1. polar dissociation of an isolated TiFCl molecule to TiF⁺ and Cl⁻ by electron impact: PBE0-D3(BJ)//ωB97X-D3(BJ) (remark: not checked against measurements) E_th (thermochemical, 0 K) 8.37 eV
2. gas-phase dissociative ionization e⁻ + SiI(NMe2) → SiI + NMe2⁺ + 2 e⁻: CCSD(T)//ωB97X-D3(BJ) (remark: not checked against measurements; a ground state's spin is unsure; the ion is taken intact, though it has a lower isomer) E_th (thermochemical, 0 K) 12.88 eV
3. gas-phase dissociative electron attachment e⁻ + Te(iPr)Cl → Te(iPr)⁻ + Cl: PBE0-D3(BJ)//ωB97X-D3(BJ) (remark: not checked against measurements) E_th (thermochemical, 0 K) 1.01 eV
4. gas-phase dissociative ionization e⁻ + GeCl2(OMe) → GeCl(OMe)⁺ + Cl + 2 e⁻: CCSD(T)//ωB97X-D3(BJ) (remark: not checked against measurements) E_th (thermochemical, 0 K) 11.51 eV
5. electron-attachment-induced cleavage of vapor-phase HN3 into neutral NNN and the atomic hydrogen anion, parent molecule: hydrazoic acid: CCSD(T)//ωB97X-D3(BJ) (remark: not checked against measurements) E_th (thermochemical, 0 K) 3.08 eV
6. gas-phase dissociative ionization e⁻ + Ge(NMe2) → Ge + NMe2⁺ + 2 e⁻: r2SCAN-D4//ωB97X-D3(BJ) (remark: not checked against measurements; an atom's spin-orbit lowering may be too small; a ground state's spin is unsure; the ion is taken intact, though it has a lower isomer) E_th (thermochemical, 0 K) 11.74 eV
7. gas-phase ion-pair formation e⁻ + (SiMe2OMe)2O → CH3Si(O)(CH3)OSi(CH3)2OCH3⁺ (rearranged) + CH3⁻ + e⁻, parent molecule: 1,3-dimethoxytetramethyldisiloxane: ωB97M-V//ωB97X-D3(BJ) (remark: not checked against measurements) E_th (thermochemical, 0 K) 8.72 eV
8. gas-phase electron-impact dissociative ionization RhS + e⁻ → S⁺ + Rh + 2e⁻: CCSD(T)//ωB97X-D3(BJ) (remark: not checked against measurements; some of this molecule's thresholds have a large triples correction; a ground state's spin is unsure; an atom's spin-orbit lowering may be too small) E_th (thermochemical, 0 K) 13.80 eV
9. gas-phase dissociative ionization e⁻ + WMe5 → WMe4 + CH3⁺ + 2 e⁻: B2GP-PLYP-D3(BJ)//ωB97X-D3(BJ) (remark: not checked against measurements) E_th (thermochemical, 0 K) 11.54 eV
10. the gas-phase dissociative ionization e⁻ + SnH2F2 → SnH2F⁺ + F + 2 e⁻: ωB97M-V//ωB97X-D3(BJ) (remark: not checked against measurements) E_th (thermochemical, 0 K) 13.07 eV
11. the gas-phase dissociative ionization e⁻ + GeH(OMe) → Ge(OMe) + H⁺ + 2 e⁻: CCSD(T)//ωB97X-D3(BJ) (remark: not checked against measurements) E_th (thermochemical, 0 K) 16.53 eV
12. dissociative attachment process e + MoCl2(CO)2 → Cl + MoCl(CO)2⁻ in the gas phase: r2SCAN-D4//ωB97X-D3(BJ) (remark: not checked against measurements) E_th (thermochemical, 0 K) 1.66 eV
13. gas-phase dissociative ionization e⁻ + Ru(CO)4(PMe3) → Ru(CO)3(PMe3) + CO⁺ + 2 e⁻: ωB97M-V//ωB97X-D3(BJ) (remark: not checked against measurements) E_th (thermochemical, 0 K) 15.66 eV
14. gas-phase dissociative ionization e⁻ + BMe(AsH3) → B(AsH3) + CH3⁺ + 2 e⁻: B2GP-PLYP-D3(BJ)//ωB97X-D3(BJ) (remark: not checked against measurements; a ground state's spin is unsure) E_th (thermochemical, 0 K) 13.47 eV
15. gas-phase electron-impact dissociative ionization e + AlF(OH)2 → AlF(OH)⁺ + OH + 2e: B2GP-PLYP-D3(BJ)//ωB97X-D3(BJ) (remark: not checked against measurements) E_th (thermochemical, 0 K) 13.37 eV
16. MnOCl⁺ (rearranged) + O + 2e⁻ channel in the electron ionization of gas-phase MnO2Cl: CCSD(T)//ωB97X-D3(BJ) (remark: not checked against measurements; some of this molecule's thresholds have a large triples correction; a ground state's spin is unsure; spin-contaminated) E_th (thermochemical, 0 K) 14.13 eV
17. the gas-phase ion-pair formation e⁻ + HMe-amd → CH3NHCNCH3⁺ + CH3⁻ + e⁻, parent molecule: N,N'-dimethylacetamidine: CCSD(T)//ωB97X-D3(BJ) (remark: not checked against measurements) E_th (thermochemical, 0 K) 9.45 eV
18. the gas-phase dissociative ionization e⁻ + GaCl3(PH3) → GaCl2(PH3) + Cl⁺ + 2 e⁻: ωB97M-V//ωB97X-D3(BJ) (remark: not checked against measurements) E_th (thermochemical, 0 K) 17.32 eV
19. SbO(OH)⁻ + OH channel of dissociative attachment to SbO(OH)2 in the gas phase: B2GP-PLYP-D3(BJ)//ωB97X-D3(BJ) (remark: not checked against measurements) E_th (thermochemical, 0 K) 0.43 eV
20. electron-attachment-induced cleavage of vapor-phase AsO2Cl into neutral AsOCl and the atomic oxygen anion: r2SCAN-D4//ωB97X-D3(BJ) (remark: not checked against measurements) E_th (thermochemical, 0 K) 1.46 eV
21. gas-phase ion-pair formation e⁻ + Rh(acac)(CO) → Rh(CO)⁺ + acac⁻ + e⁻, acac: acetylacetonato: r2SCAN-D4//ωB97X-D3(BJ) (remark: not checked against measurements) E_th (thermochemical, 0 K) 8.92 eV
22. the gas-phase dissociative electron attachment e⁻ + Hnacnac → CH3NC(CH3)CHC(CH3)NH + CH3⁻, parent molecule: N,N'-dimethyl-2,4-pentanediimine (enamine): B2GP-PLYP-D3(BJ)//ωB97X-D3(BJ) (remark: not checked against measurements; spin-contaminated) E_th (thermochemical, 0 K) 3.24 eV
23. electron-attachment-induced cleavage of vapor-phase RuO2Cl2 into neutral RuOCl2 and the atomic oxygen anion: PBE0-D3(BJ)//ωB97X-D3(BJ) (remark: not checked against measurements; a ground state's spin is unsure) E_th (thermochemical, 0 K) 2.24 eV
24. gas-phase dissociative electron attachment e⁻ + Si(NH2)(NMe2)3 → Si(NH2)(NMe2)2⁻ + NMe2: ωB97M-V//ωB97X-D3(BJ) (remark: not checked against measurements) E_th (thermochemical, 0 K) 3.25 eV